First-principles data

Formula & Space group & Method & Remark & Result \\
\hline
SmIrGe2 & Immm & DFT-r2SCAN & metallic, and in good metals electrons carry most of the heat & ratio of bulk modulus to shear modulus 2.05; P-wave velocity V_P 4.54 km/s; v_t 2.47 km/s; mean sound velocity v_m 2.76 km/s; θ_D 305 K; minimal lattice thermal conductivity (k_min) 0.73 W/m-K \\
Tl3SBr & C2/m & DFT-HSE06 & - & calculated electronic band gap 0.98 eV \\
zirconium tungsten germanide Zr2WGe2 & P4/mbm & DFT-r2SCAN & - & total DOS at the Fermi energy calculated with SOC 0.22 per eV per atom \\
LaAu2In4 intermetallic & Pnma & DFT-r2SCAN & - & interband ε_2 at 3 eV 17; interband ε_2 at 5 eV 4.9 \\
cerium cobalt tin hydride CeCoSnH2 & P6_3/mmc & DFT-r2SCAN & - & orbital-resolved DOS at E_F for Ce 5d (eV⁻¹ per Ce atom) 0.59; orbital-resolved DOS at E_F for Ce 4f (eV⁻¹ per Ce atom) 1.14; orbital-resolved DOS at E_F for Co 3d (eV⁻¹ per Co atom) 1.30; orbital-resolved DOS at E_F for Sn 5s (eV⁻¹ per Sn atom) 0.015; orbital-resolved DOS at E_F for Sn 5p (eV⁻¹ per Sn atom) 0.52; orbital-resolved DOS at E_F for H 1s (eV⁻¹ per H atom) 0.018 \\
vanadium nickel carbide V4Ni2C & Fd-3m & DFT-r2SCAN & - & orbital-resolved DOS at E_F for V 3d (eV⁻¹ per V atom) 0.32; orbital-resolved DOS at E_F for Ni 3d (eV⁻¹ per Ni atom) 0.16; orbital-resolved DOS at E_F for C 2p (eV⁻¹ per C atom) 0.020 \\
TlAg2(CO3)2 & P-1 & DFT-r2SCAN & - & electron effective mass along a 1.1 m_e; electron m* at 5° relative to [01−1] 25 m_e \\
TlSnAsTe3 & P2_1/m & r2SCAN+rVV10 & - & unsigned quadrupole coupling constant (QCC) of As 107 MHz; maximum arsenic nuclear quadrupole resonance (NQR) frequency 54.0 MHz \\
cerium plutonium oxide Ce3Pu2O9 & I-4m2 & DFT-r2SCAN & - & total DOS at the Fermi energy calculated with SOC 1.04 per eV per atom \\
Ag7Te5 & C2/m & r2SCAN+rVV10 & - & formation energy from the elements 0.01 eV/atom \\
thallium silver lead fluoride TlAgPbF6 & P4_2nm & DFT-r2SCAN & - & conduction-band effective mass 4.30 m_e \\
MgVRh intermetallic & I4/mmm & DFT-r2SCAN & - & intensity reflection coefficient at 450 nm 61 %; intensity reflection coefficient at 550 nm 60 %; intensity reflection coefficient at 633 nm 63 %; intensity reflection coefficient at 650 nm 63 % \\